{"compound": "Bi2 O6 Pb1 Ru1", "space_group": "R32", "system": "at 6 GPa", "method": "mBJ", "remark": "doubtful", "average electron effective mass [m₀]": 4.34}
{"compound": "S1 Se2 Te1 Zn4", "space_group": "P3m1", "system": "+2.4% biaxial strain in the (0001) plane", "method": "revPBE", "average electron effective mass [m₀]": 0.12}
{"compound": "B1 Ga1 P2", "space_group": "P-4m2", "method": "PBEsol", "remark": "doubtful: the gap is so narrow that the bands may be inverted", "average electron effective mass [m₀]": 0.25}
{"compound": "Hf1 O6 Ti1 Zr1", "space_group": "P3m1", "method": "LDA", "average electron effective mass [m₀]": 1.75}
{"compound": "Ge1 Li1 N1 O1", "space_group": "Pca21", "method": "PBEsol", "average electron effective mass [m₀]": 0.39}
{"compound": "Al1 As2 Ga1 In2 P2", "space_group": "Pmm2", "system": "+3% shear strain between [100] and [010]", "method": "PBE+D3(BJ)", "average electron effective mass [m₀]": 0.09}
{"compound": "CdZn3S4", "space_group": "P3m1", "system": "+2% biaxial strain in the (0001) plane", "method": "TPSS", "average electron effective mass [m₀]": 0.17}
{"compound": "Al1 Nb1 O4", "space_group": "P-4m2", "method": "LDA", "remark": "doubtful", "average electron effective mass [m₀]": 0.69}
{"compound": "Br4 Cu1 In1", "space_group": "C2/m", "system": "at 1 GPa", "method": "PBE+D3(BJ)", "average electron effective mass [m₀]": 0.36}
{"compound": "Hg1 S2 Zn1", "space_group": "P3m1", "method": "optB88-vdW", "average electron effective mass [m₀]": 0.06}
{"compound": "Se1 Te1 Zn2", "space_group": "P3m1", "method": "PBE", "average electron effective mass [m₀]": 0.08}
{"compound": "O1 Se1 Tl1 Y1", "space_group": "Pmm2", "method": "PBEsol", "average electron effective mass [m₀]": 0.37}
{"compound": "HfSnO4", "space_group": "P-4m2", "system": "on the lattice of HfTiO4", "method": "PBEsol", "average electron effective mass [m₀]": 0.32}
{"compound": "Li1 Sb1 Zn1", "space_group": "P63mc", "system": "+2.4% uniaxial strain along [010]", "method": "GLLB-SC", "remark": "doubtful", "average electron effective mass [m₀]": 0.32}
{"compound": "Mg4 S1 Se1 Te2", "space_group": "Imm2", "method": "PBE", "average electron effective mass [m₀]": 0.27}
{"compound": "zinc-blende GeC", "space_group": "F-43m", "system": "-0.75% biaxial strain in the (110) plane", "method": "WC", "average electron effective mass [m₀]": 0.32}
{"compound": "Li1 O6 Rb1 Ta2", "space_group": "Fm-3m", "system": "at 2.5 GPa", "method": "PBEsol", "average electron effective mass [m₀]": 0.38}
{"compound": "Mg2 S3 Se1 Sn2", "space_group": "Pm", "method": "PBEsol", "average electron effective mass [m₀]": 0.30}
{"compound": "tetragonal PbTiO3", "space_group": "P4mm", "system": "+0.8% biaxial strain in the (110) plane", "method": "mBJ", "remark": "doubtful", "average electron effective mass [m₀]": 1.12}
{"compound": "melilite-type Ba2CdGe2O7", "method": "r2SCAN", "average electron effective mass [m₀]": 0.39}
{"compound": "Ba2 Hf1 O6 Pb1", "space_group": "P4/mmm", "system": "-1.2% uniaxial strain along [001]", "method": "r2SCAN", "average electron effective mass [m₀]": 0.22}
{"compound": "Sc2GaAl2N5", "space_group": "C2/m", "system": "on the lattice of Sc2InAl2N5", "method": "rev-vdW-DF2", "average electron effective mass [m₀]": 0.49}
{"compound": "Al1 B3 N4", "space_group": "Imm2", "system": "at 6 GPa", "method": "PBEsol+D3(BJ)", "average electron effective mass [m₀]": 0.42}
{"compound": "Ge4 S2 Se1 Te1", "space_group": "Pm", "system": "-1% biaxial strain in the (001) plane", "method": "rev-vdW-DF2", "remark": "doubtful", "average electron effective mass [m₀]": 0.27}
{"compound": "Pb2 S3 Se1 Zn2", "space_group": "P3m1", "method": "PBEsol", "average electron effective mass [m₀]": 0.70}
{"compound": "Al1 N1", "method": "PBE+D3(BJ)", "average electron effective mass [m₀]": 0.30}
{"compound": "O5 Si1 W1", "space_group": "Pm", "system": "+1% biaxial strain in the (001) plane", "method": "PBEsol", "remark": "doubtful", "average electron effective mass [m₀]": 2.10}
{"compound": "Ba1 Ca1 O6 Ti2", "space_group": "P4/mmm", "system": "-1.6% uniaxial strain along [110]", "method": "r2SCAN", "average electron effective mass [m₀]": 0.62}
{"compound": "CuP2", "space_group": "P21/c", "system": "+2.4% uniaxial strain along [010], other dimensions held", "method": "PBEsol", "average electron effective mass [m₀]": 0.50}
{"compound": "Mg2 O5 Zn3", "space_group": "Cm", "system": "+2.4% biaxial strain in the (001) plane", "method": "PBEsol", "average electron effective mass [m₀]": 0.23}
{"compound": "C4 Si3 Sn1", "space_group": "P-43m", "system": "-1.6% uniaxial strain along [111]", "method": "r2SCAN", "average electron effective mass [m₀]": 0.50}
{"compound": "Al1 In4 P5", "space_group": "R3m", "system": "+2% uniaxial strain along [0001]", "method": "PBEsol", "average electron effective mass [m₀]": 0.07}